PBE gives NaVS2 in C2/m (+3% (001) biaxial strain) a largest local spin magnetic moment μ_spin of 1.802 μ_B.
B3LYP gives rock-salt RbI (at 1 gigapascals) a calculated VBM–CBM gap of 5.29 eV. Experimentally, RbI (rock salt, Fm-3m) at ambient pressure has a band gap of 6.3 eV (mostly low-temperature values).
PBE gives WMoN2 in Pmma (+1.2% (010) biaxial strain) a d_max from Mo to its first coordination shell of 2.220 Å and an out-of-plane strain normal to (010) of -0.855 %.
PBE gives Au3Ag2In2Sn2 in Imm2 an average volume per atom of 23.7 Å³ per atom.
PBE gives B20 CoSi in P2_13 (+1.6% (111) biaxial strain) a calculated VBM–CBM gap of 0.00 eV.
PET-MAD-S 1.6 (machine-learned potential) predicts that ZnSiN2 in R3m has a bulk elastic modulus of 186 GPa.
PBEsol gives MgZnO2 in P-4m2 (at 8 gigapascals) a calculated VBM–CBM gap of 2.05 eV. In experiments on Mg0.5Zn0.5O (alloy), the band gap is 4.5 eV (film, metastable solid solution).
SevenNet-0+D3(BJ) (machine-learned potential) predicts that In2Ga2Se3Te in P3m1 (applied [1-100]–[0001] shear of +1.5%) has an elastic strain energy of 0.127 meV per atom and a shear stress σs of 0.096 GPa.
AM05 gives GeSc2Se2Te2 in C2 (ordered variant in C2) (remark: doubtful: it includes the strain energy of another functional's geometry) a total-energy difference E − E(ordered Imm2) of -0.800 meV per atom.
PBEsol predicts that BaSrTi2O6 in Fm-3m (+0.75% (111) biaxial strain) has a cell parameter a of 7.913 Å, a D_calc of 5.587 g cm⁻³, a mean nearest-neighbor separation of 2.140 Å, a minimum distance from Sr to its nearest neighbors of 2.787 Å, a d_max from Sr to its first coordination shell of 2.809 Å and an out-of-plane strain normal to (111) of -0.440 %.
GW (G₀W₀@PBE) gives PtP2SnSe6 in C2 ([001] axis strained uniaxially by +1%) a calculated VBM–CBM gap of 1.18 eV.
PBE predicts that Pd3Ru3GeSi2 in P-6 has a magnetic moment of 0.08 μ_B/atom.
SevenNet-0 (machine-learned potential) predicts that Ga6P5As in P-4m2 has an average volume per atom of 21.3 Å³ per atom.
PBE gives Ti2WMoSi4 in Pmm2 (-1.5% biaxial strain in the (001) plane) a DOS within ~0.2 eV of EF of 0.439 states/eV per atom.
LDA predicts that VSnPtSe6 in P3m1 ([11-20] axis strained uniaxially by +0.5%) has a magnetic moment of 0.14 μ_B/atom.
WC gives Pb2AsNbO6 in Pmm2 (remark: doubtful: it includes the strain energy of another functional's geometry) an E_form of -1.66 eV/atom.
r2SCAN gives HfZr5Au2Ag in Fmm2 (+4.5% biaxial strain in the (001) plane, other dimensions held) a DOS within ~0.2 eV of EF of 0.530 states/eV per atom, an elastic strain energy of 62.11 meV per atom and an average in-plane stress (tensile positive) of 9.617 GPa.
PBE gives Zr10Al6O in P-31m (-3.6% biaxial strain in the (11-20) plane, other dimensions held) a mean nearest-neighbor separation of 2.564 Å, a minimum distance from Al to its nearest neighbors of 2.787 Å and a d_max from Al to its first coordination shell of 3.539 Å.
r2SCAN gives SiGa in F-43m (remark: doubtful) an energy per atom referenced to the I-4m2 structure of -42.02 meV per atom.
PET-OMat-S (machine-learned potential) gives Hf3ZrN4 in C2/m (uniaxially strained by +2% along [001], zero transverse strain) an elastic strain energy of 5.669 meV per atom and a σ_uniaxial (tensile > 0) of 7.548 GPa.
PBE gives Al4GeSiS10 in Pmn2_1 (+0.8% (001) biaxial strain) a cell parameter a of 7.237 Å, a unit cell dimension b of 10.05 Å, a unit-cell parameter c of 9.743 Å, a D_calc of 2.481 g cm⁻³, a mean nearest-neighbor separation of 2.232 Å and a minimum distance from Al to its nearest neighbors of 2.248 Å.
r2SCAN predicts that TaNbO4 in Cmmm has a DOS within ~0.2 eV of EF of 0.457 states/eV per atom.
r2SCAN gives Bi3SbSe6 in R3m (remark: doubtful: the gap is so narrow that the bands may be inverted) a CBM effective mass of 0.12 m_e.
PBEsol predicts that Y3ErNi4Sb4 in P-43m has an E_form of -0.93 eV/atom.
revTPSS predicts that paraelectric hexagonal YMnO3 has a magnetic moment of 0.80 μ_B/atom. When YMnO3 (hexagonal, P63cm) is measured, the saturation moment per atom is 0.04 μB (in a saturating field, average per Mn over oxygen-deficient strained film on Al2O3 with coexisting ferromagnetic and antiferromagnetic regions, SQUID magnetometry).
PBE predicts that InGaAlN3 in Cm (applied [001]–[010] shear of +2.25%) has a mean nearest-neighbor separation of 1.957 Å, a minimum distance from In to its nearest neighbors of 2.108 Å and a d_max from In to its first coordination shell of 2.176 Å.
PBEsol gives Y2Ru3Ni in R-3m (+1% (11-20) biaxial strain) a cell parameter a of 5.207 Å, a unit-cell parameter c of 12.97 Å, a D_calc of 8.926 g cm⁻³, a mean nearest-neighbor separation of 2.732 Å, a minimum distance from Ni to its nearest neighbors of 2.623 Å and a d_max from Ni to its first coordination shell of 2.637 Å.
optB88-vdW predicts that WRuIrCo in Pmmm ([100] axis strained uniaxially by +1.5%) has a lowest optical phonon frequency at Γ (imaginary shown as negative) of 85.59 1/cm.
PBEsol predicts that MgAg2 in P6_3/mmc has an E_form of -0.10 eV/atom.
PBE predicts that RbLiTa2O6 in Amm2 has a direction-averaged hole mass mh (harmonic mean) of 1.701 m_e.
PBEsol predicts that 2H-CuAlO2 (-1% (0001) biaxial strain) has an elastic strain energy of 2.775 meV per atom.
PBEsol predicts that In5Sc3N8 in P-42m has an E_form of -0.65 eV/atom.